Simulation summary

* amorphous InGaZnO4, O atom (neighbours Ga at 1.82 Å (which has 4 O), Zn at 1.98 Å (5 O), In at 2.26 Å (6 O), Zn at 2.29 Å (4 O); 3.9 Å from the defect) at interstitial H (charge -1; as H on metal; nearest metals Ga at 1.6 Å, Zn at 1.8 Å, Zn at 2.9 Å, Ga at 3.1 Å and Zn at 3.5 Å): r2SCAN ΔSCF (remark: not checked against measurements; a learned potential made the glass; usually not the lowest form at this charge; includes a lasting rearrangement of the glass; without the cell's charged background, about 0.2 eV higher per unit of positive charge) O 1s core-level shift (CLS) from the mean O binding energy in the pristine film 0.22 eV
* TaC (space group Fm-3m), under [100] uniaxial tensile stress: r2SCAN lowest vibrational frequency of a small supercell strained 5% in tension (rigid translations removed, imaginary shown as negative) -0.56 THz
* hexagonal La2O3 (space group P-3m1), N–vacancy complex (N_O–V_La), charge +1, spin 1/2, on the O site with 4 La at a mean 2.39 Å, about C1 symmetry, nucleus: La with 7 O at 2.35 to 2.61 Å and 1 N at 2.96 Å, 2.96 Å from the atom with the most spin: DD-PBE0 on HSE06 geometries ∫(ρ↑ − ρ↓) dV over the atom's Voronoi cell 0.003 electrons
* Al3YN4 (space group Cm), Si incorporated on the N sublattice, ordered alloy, Wyckoff position 2a, coordinated by 4 Al at an average distance of 2.02 Å: HSE06 (remark: a lower state may be missing; not checked against measurements) full width at half maximum of the emission band at 300 K for hole capture at charge -1 0.50 eV
* CH3CHCHN(CH3)CH3(a) → N(CH3)2(a) + CH3CHCH(a), NiSi(111), Ni/Si termination: rev-vdW-DF2 (remark: not checked against measurements) reaction energy relative to isolated adsorbed species, without coadsorbate interactions -0.89 eV
* diamond cubic Si (space group Fd-3m), Co on Si's site, net spin 2 μB at charge -1 and 3 μB at charge -2: HISS + one-dimensional multiphonon theory with HSE06 coupling (remark: such values missed their lab check badly, and real capture can be far faster) σn (direct multiphonon, 300 K, q = -1) 2.1e-19 cm²
* (2×2) phase of fcc-site O on Ir(111) at 1/4 ML coverage, surface O atom (bonded to 3 Ir, and to Hf of the adsorbate; 0.2 Å above the adsorbate-free surface's top heavy atom) beside intact adsorbed HfCp(NMe2)3, adsorbed at an areal density of 0.98/nm²: r2SCAN on r2SCAN+rVV10 geometries ground-state Bader charge of O -1.01 e, Bader charge of O with the core hole (hole charge included) -0.74 e
* amorphous Ga-Zn oxide (Ga:Zn = 5:1), O atom (neighbours Ga at 1.84 Å (which has 5 O), Ga at 1.84 Å (4 O), Ga at 2.07 Å (4 O); 2.46 Å from the defect) at an O vacancy holding one H (charge -1; as H on metal; the missing O was bonded to 3 Ga; nearest metals Ga at 1.5 Å, Ga at 1.7 Å, Ga at 1.9 Å, Ga at 3.3 Å and Ga at 3.5 Å): LAK ΔSCF on r2SCAN geometries (remark: not checked against measurements; a learned potential made the glass; metals trap two of the electrons, and in HSE06 such forms are almost never as stable as charge +1; without the cell's charged background, about 0.2 eV higher per unit of positive charge) O 1s core-level shift (CLS) from the mean O binding energy in the pristine film -0.36 eV
* isolated neutral Ti–Cs atom pair, lowest state found, referenced to the free atoms: scalar-relativistic Hartree-Fock (remark: not checked against measurements) pair interaction energy at an interatomic distance of 1.3 Å 63.25 eV, pair interaction energy at an interatomic distance of 1.4 Å 45.42 eV, pair interaction energy at an interatomic distance of 1.5 Å 33.19 eV, pair interaction energy at an interatomic distance of 1.6 Å 24.16 eV, pair interaction energy at an interatomic distance of 1.8 Å 13.02 eV, pair interaction energy at an interatomic distance of 2 Å 7.320 eV
* monoclinic HfO2 (space group P21/c), S incorporated on the O sublattice, at the O site with 3 Hf neighbors (average distance 2.08 Å), spin moment 1 μB in the +5 charge state and 0 μB in the +4 charge state: r2SCAN (remark: it has rearranged away from the named sites; one charge is never the lowest (negative U); the same atoms are lower as another defect; an unsure charge correction; one charge would lose its carrier to a band; the host itself traps this carrier about as well; this method missed its lab check) (5+/4+) level relative to the valence band maximum -0.31 eV, (5+/4+) level's depth below the conduction band minimum 4.89 eV
* face-centred cubic Rh(111) / C / face-centred cubic Rh(111) stack with C at 12.4 × 10¹⁴ cm⁻², sequence given from the bottom, parallel close-packed rows, twinned leads: r2SCAN + Landauer transport (remark: this method missed its lab check on sharp joins of pure metals; an idealized interface; it has moments that may be an artifact; a lower structure may exist) resistance-area product 0.615 fΩ m², 1 − T̄ (T̄ = mean electron transmission probability) 57.2 %, area-normalised Landauer conductance, G/A 0.9296 ×10¹⁵ S/m²
* missing O atom near the interface of amorphous SiO2 with amorphous InGaZnO4, layer: amorphous SiO2, distance from interface 2: 0.1 Å, bonded atoms: 2 In + 1 Si, Fermi level: VBM of a-InGaZnO4, reference: O2 molecules: HSE06 (remark: one site in one model; a nearby site is lower; a lower state of another sort isn't counted; not checked against measurements) E_form(q = +2) 0.77 eV
* the reaction Al(CH3CH(CH2)CH3)(CH2CHCH2)* → Al(CH3CH(CH2)CH3)* + CH2CHCH2* on Al/Ni-terminated NiAl(110): rev-vdW-DF2 (remark: this method puts whole depositions too far uphill) reaction energy relative to isolated adsorbed species, without coadsorbate interactions 0.07 eV
* clean Ru(0001), bis(cyclopentadienyl)ruthenium adsorbed on a full inhibitor layer of butanethiol (bound by BuSH → C4H9S* + ½ H2; 5.7 per nm²), less one molecule per cell,, supercell area of 1.57 nm²: rev-vdW-DF2//r2SCAN+rVV10 (remark: not checked against measurements) ΔE_ads for the molecularly adsorbed state (negative = stable) -0.43 eV
* reaction Al(acac)(CH3)2* → Al(CH3)2* + acac* on Mo(321), acac: acetylacetonate: harmonic transition-state theory on optB88-vdW//rev-vdW-DF2 (remark: the same calculation in rev-vdW-DF2 missed its lab check on barriers; the barrier may be far too high, as the path may not begin at the reactant's lowest pose) log10 k_fwd (s⁻¹) at 200 °C 4.2, log10 k_fwd (s⁻¹) at 300 °C 5.9, log10 k_fwd (s⁻¹) at 400 °C 7.0, log10 of the reverse rate constant in s⁻¹ at 300 °C, per site at unit coverages 5.3, reactive sticking coefficient at 300 °C (log10) 0.0
* NiScC2 (space group P4/nmm), structure optimized with r2SCAN: HSE06 + Boltzmann transport with a constant mean free path (remark: not checked against measurements) three-axis average of the transverse orbital MR at a field-mean free path product of 100 T nm 0.75 %, three-axis average of the transverse orbital MR at a field-mean free path product of 1000 T nm 21 %, orbital Δρ/ρ (B ∥ I, three-axis average, Bℓ = 100 T nm) 0.38 %, orbital Δρ/ρ (B ∥ I, three-axis average, Bℓ = 1000 T nm) 7.5 %
* Mo native oxide, modeled as a-MoO3 with 4.1 OH/nm², reaction O-H* + MoO2Cl2 → O-MoOCl2(OH)*, supercell area of 1.46 nm²: HSE06-D3(BJ)//r2SCAN+rVV10 (remark: not checked against measurements; one patch of a glass that a learned potential made) energy change from isolated reactants to adsorbed products, surface annealed 0.12 eV
* hydroxylated α-cristobalite SiO2(101) (single silanols, 4.9 OH/nm²), surface O atom (bonded to Si, and to Hf of the adsorbate; 0.4 Å below the adsorbate-free surface's top heavy atom) beside the adsorbed product of the step O-Hf(C5H5)(NMe2)2* + O3 → O-Hf(NMe2)2(C5H5O3)* (earlier: HfCp(NMe2)3 binds at O-H and loses NMe2 as HNMe2), adsorbed at an areal density of 0.61/nm²: r2SCAN ΔSCF on r2SCAN+rVV10 geometries (remark: its lab check passed, but had no case like this; the product may have lower forms) O 1s XPS binding energy referred to the vacuum level of the surface before adsorption and calibrated to a single measured peak 536.74 eV, ΔEB(O 1s) relative to the substrate line -1.23 eV, O 1s BE shift from the substrate line (initial-state part only) -0.51 eV, final-state (screening) contribution to the O 1s binding energy shift from the substrate line -0.72 eV
* H2/β-Mo2N(001) (mixed Mo/N termination): detailed balance with unit sticking on optB88-vdW//rev-vdW-DF2 (remark: the same calculation in rev-vdW-DF2 missed its lab check on binding energies) log10(k_des/s⁻¹) at 200 °C 9.9, log10(k_des/s⁻¹) at 300 °C 10.7, log10(k_des/s⁻¹) at 400 °C 11.3
* 2H-AlN, C incorporated on the N sublattice, charge 0, spin 1/2, about Cs symmetry, nucleus: N with 4 Al at 1.89 to 1.92 Å, 3.01 Å from the atom with the most spin, mean of 2 alike: HSE06 smallest-magnitude principal value of the ¹⁴N hyperfine tensor 2.84 MHz, nitrogen-14 hyperfine interaction tensor eigenvalue with the middle absolute value 2.90 MHz, A(¹⁴N) principal value (largest in magnitude) 11.0 MHz, part of the ¹⁴N hyperfine constant a_iso due to core-electron spin polarization -2.56 MHz
* single Cu adatom on a single pseudomorphic layer of Nb on W(110): RPBE (remark: the same calculation in r2SCAN+rVV10 missed its lab check on metal adatoms; the added element's arrangement is assumed) adatom adsorption energy E_ads (gas-phase atom as zero, negative if bound) -3.019 eV
* CaPdSn (space group Pnma), r2SCAN structure, axes b < a < c: PBEsol specific Sharvin conductance, (111) plane 0.396 ×10¹⁵ S/m²
* gas-phase dissociation Ge(OMe)3 → Ge(OMe)2 + OCH3: PBE0-D3(BJ)//ωB97X-D3(BJ) (remark: not checked against measurements) BDE(0 K) 1.43 eV
* Chevrel-phase Mo3Se4, structure optimized with r2SCAN: HSE06 + Boltzmann transport with a constant mean free path (remark: the same calculation in r2SCAN missed its lab check; this method found a gap on its coarse mesh, which may be false) Hall carrier density at 295 K from the absolute value of the average Hall coefficient 0.236 ×10²² cm⁻³, μ_Hall/ℓ (T = 295 K, MFP ℓ in nm) 2.09 cm²/(V s)
* gas-phase reaction WCl4(NH2)2 → WCl3(NH2)2 + Cl: PBE0-D3(BJ) W-Cl bond length to the leaving ligand in the reactant 2.307 angstrom, total Wiberg-Mayer bond order to the leaving ligand 0.84, relaxed force constant (1/compliance constant) of the scissile bond 183 N/m, Q_Bader(L), L = leaving ligand, reactant geometry -0.51 e, De (frozen fragment geometries) 379 kJ mol⁻¹
* OH-covered am-Al2O3 in a rearranged geometry, with 3.6 × 10¹⁴ OH/cm² replaced by F, reaction OH(surface) + 1/2 F2(g) → F(surface) + 1/2 O2(g) + 1/2 H2(g), cell area 1.11 nm²: HSE06//r2SCAN+rVV10 (remark: not checked against measurements; a rebuilt layer, which a real surface needn't reach; one patch of a glass that a learned potential made) average ΔE of reaction over the coverage range from zero to the present coverage -0.84 eV
* fluorite CaF2, Y incorporated on the Ca sublattice, most stable geometry for each charge state: HSE06 (remark: not checked against measurements) ΔE^f (q = +1, EF = Ev, hydrostatic, ΔV/V0 = -1.5%) -3 meV, ΔE^f (q = +1, EF = Ev, hydrostatic, ΔV/V0 = +1.5%) 4 meV, formation energy at -2% (001) biaxial strain relative to the unstrained crystal, charge state +1, Fermi level at the valence band maximum 60 meV, formation energy at +2% (001) biaxial strain relative to the unstrained crystal, charge state +1, Fermi level at the valence band maximum 124 meV, strain-induced shift in formation energy for charge state q = +1 with EF at the valence band maximum, uniaxial stress along [110], ε = -1% 6 meV, strain-induced shift in formation energy for charge state q = +1 with EF at the valence band maximum, uniaxial stress along [110], ε = +1% 15 meV
* Ga-Zn-O in the amorphous phase (Ga:Zn at. ratio 1:2), O atom (bonded to 1 Ga and 3 Zn; 2.86 Å from the defect) at an O vacancy holding one H (charge -1; as H on metal; the missing O was bonded to 1 Ga and 3 Zn; nearest metals Zn at 1.5 Å, Zn at 1.6 Å, Zn at 1.8 Å, Zn at 2.0 Å and Zn at 3.3 Å): r2SCAN (remark: such values missed their lab check; a learned potential made the glass; metals trap two of the electrons, and in HSE06 such forms are almost never as stable as charge +1) ¹⁷O quadrupolar coupling constant C_Q 3.99 MHz, ηQ 0.73
* surface step SiHN(CH3)2(ads) → SiN(CH3)2(ads) + H(ads) on CsCl-structured RuSi(110) with mixed Ru/Si termination: harmonic transition-state theory on optB88-vdW//rev-vdW-DF2 (remark: the same calculation in rev-vdW-DF2 missed its lab check on barriers) log10 k_fwd (s⁻¹) at 200 °C 9.9, log10 k_fwd (s⁻¹) at 300 °C 10.8, log10 k_fwd (s⁻¹) at 400 °C 11.4, log10 of the reverse rate constant in s⁻¹ at 300 °C, per site at unit coverages 10.2
* β-TiCl3: rev-vdW-DF2 (remark: not checked against measurements; has imaginary modes; open d shells are described poorly without a U) enthalpy of formation at 298 K from solid Ti and Cl2 gas at 1 bar (harmonic approximation) -1.785 eV atom⁻¹
* the reaction MoO2Cl* → MoOCl* + O* on Si-terminated Mo3Si(110): rev-vdW-DF2 (remark: the barrier may be far too high, as the path may not begin at the reactant's lowest pose) length of the breaking Mo-O bond in the transition state 2.42 angstrom, ν‡ (magnitude of the imaginary frequency, fixed slab) 157 1/cm, q_Bader(ads) at the TS -2.31 e, ZPE correction to Ea,fwd -0.03 eV
* amorphous indium gallium zinc oxide with an atomic ratio of In:Ga:Zn = 4:2:3, Ga atom (bonded to 4 O; 3.15 Å from the defect) at an O vacancy holding one H (charge -1; as H on metal; the missing O was bonded to 2 In and 1 Ga; nearest metals In at 1.9 Å, In at 2.1 Å, Ga at 2.9 Å, In at 3.1 Å and Ga at 3.2 Å): r2SCAN (remark: not checked against measurements; a learned potential made the glass; it may ionize in a larger cell; metals trap two of the electrons, and in HSE06 such forms are almost never as stable as charge +1; includes a lasting rearrangement of the glass; without the cell's charged background, about 0.2 eV higher per unit of positive charge; with the core hole its sign may differ) initial-state Ga 1s core-level binding energy shift relative to the Ga average in the defect-free film -0.11 eV, initial-state Ga 1s core-level binding energy shift relative to the same atom in the defect-free structure 0.00 eV